Computed values

Calculations on the tetragonal Mn2RhPb(1 1 4) surface (I-4m2) with DFT (PBEsol) yield a specific surface energy of 1.37 J/m2.
With r2SCAN meta-GGA, we obtain for the orthorhombic CuPS(0 0 1) surface (Pbcn) a specific surface energy of 0.50 J/m2.